Simulation summary

Compound  Symmetry  Functional  Result
Pt8Ga2Ge (platinum gallium germanide)  C2/m, monoclinic  DFT (r2SCAN)  Pt 5d PDOS at E_F (states/eV/Pt atom) 0.43; Ga 4s PDOS at E_F (states/eV/Ga atom) 0.052; Ga 4p PDOS at E_F (states/eV/Ga atom) 0.19; Ge 4s PDOS at E_F (states/eV/Ge atom) 0.071; Ge 4p PDOS at E_F (states/eV/Ge atom) 0.14
intermetallic La2CuGa3  Pmm2, orthorhombic  DFT (r2SCAN)  volume-specific absorption cross-section σ_abs/V of a small sphere in H₂O (400–700 nm) 19 μm²/μm³; volume-specific absorption cross-section σ_abs/V of a small sphere in H₂O (700–1350 nm) 8.3 μm²/μm³